DFT results

CrMnNaBr6 in F-43m; r2SCAN+U; max. atomic moment: 4.47 μB; saturation magnetic polarisation Js: 0.34 T; energy of the lowest non-ferromagnetic order relative to the ferromagnetic state: 31 meV per magnetic atom